Calculated properties

YBS$_3$ (C2/m, #12) / vdW-DF2 / V/N: 19.7 Å³/atom
Cd$_4$SnGeO$_8$ (C2/m, #12) / HSE12 / elastic-constant Debye temperature T$_D$: 379.3 K
NbVPd$_2$ (P4/mmm, #123), at the lattice parameters of TaNbPd$_2$ / PBEsol / lowest optical-branch frequency at the BZ center (negative for an imaginary mode): 89.93 1/cm
BaTa$_2$S$_6$ (P$\bar{3}$1m, #162) / r2SCAN (remark: doubtful) / electron effective mass: 0.92 m₀
Cs$_4$Na$_2$PAs (P$\bar{6}$m2, #187) / PET-OMAD-S (machine-learned potential) / formation enthalpy: -0.30 eV per atom
AgH4WNS4 (I-4) / MACE-MPA-0+D3(BJ) (machine-learned potential) (remark: without LO-TO splitting) / highest Γ-point phonon frequency: 3221 1/cm
NbPt$_4$ (I4/m, #87) / MACE-MPA-0 (machine-learned potential) / C44: 120.0 GPa / ν$_H$: 0.342 / polycrystalline longitudinal sound velocity: 4.539 km s⁻¹ / v$_t$ (polycrystal): 2.225 km s⁻¹ / elastic-constant Debye temperature T$_D$: 295.1 K
GeAs$_4$STe$_6$ (P$\bar{3}$m1, #164) / rVV10 (remark: without LO-TO splitting) / highest Γ-point phonon frequency: 211 1/cm